Simulation summary

the diamond(111)/PtGa$_{2}$ interface was studied in r²SCAN with HSE06 band edges (remark: this method failed its lab check), where its Schottky barrier Φ$_{n}$ equals 4.39 eV and its Schottky barrier Φ$_{p}$ equals 0.91 eV.